## GeBi2Te4 in #166, 2D sheet, 1 monolayer
r2SCAN+rVV10 results
ionization energy: 5.39 eV

## TaNbCTe in Imm2, (100) surface, 9.6 Å film
vdW-DF-cx results
WF: 4.17 eV

## Sn2GeC3Si4 in #8
r²SCAN results
ΔHf: 0.33 eV/atom

## ordered In0.4Ga0.2Al0.4P(010) in #8, 6.0 Å thick film
HSE06@PBE results
theoretical bandgap: 1.25 eV